DFT results

With r²SCAN + T-matrix and Boltzmann transport, we obtain for a Ca dopant on a Si site in 4H-SiC (polytype 4H, cubic (k) Si site, charge state -2, N_def = 1E20 cm^-3, carrier scattering of phonons omitted) (remark: this method missed its lab check on dopants that give free carriers) a mean phonon-defect scattering rate from the mass change alone (2 THz) of 0.013 ns⁻¹, a mean phonon-defect scattering rate from the mass change alone (3 THz) of 0.074 ns⁻¹, a mean phonon-defect scattering rate from the mass change alone (4 THz) of 0.27 ns⁻¹, a mean phonon-defect scattering rate from the mass change alone (6 THz) of 2.1 ns⁻¹, a mean phonon-defect scattering rate from the mass change alone (8 THz) of 17 ns⁻¹ and a mean phonon-defect scattering rate from the mass change alone (12 THz) of 20 ns⁻¹.

With HSE06 (partly with r²SCAN force constants) + T-matrix and Boltzmann transport, we obtain for a Fe dopant on a Ga site in β-Ga2O3 (octahedral Ga site, charge +2, 3 unpaired electrons, no free-carrier scattering, 1e20 defects/cm³) (remark: the same calculation in r2SCAN missed its lab check on dopants that give free carriers; leaves out scattering by the defect's spin or reorientation; the change in the bonds probably reaches beyond the atoms calculated; the longest shear waves are probably too slow) a mean phonon-defect scattering rate from the mass change alone (1 THz) of 0.0031 ns⁻¹.